- amorphous In-Ga-Zn-O (In:Ga:Zn = 3:1:2), hydroxyl's H at an O vacancy holding two H (charge +2): HSE06 on r2SCAN geometries (remark: such values missed their lab check, which had only other elements; a learned potential made the glass; some sites include a lasting rearrangement of the glass) ²H quadrupole coupling e²qQ/h (C_Q), average magnitude over 5 sites 0.227 MHz, min. absolute ²H QCC (C_Q, 5 sites) 0.140 MHz, magnitude of the ²H NQCC C_Q, highest of 5 sites 0.306 MHz, 1σ spread in the magnitude of C_Q(²H) across 5 sites 0.067 MHz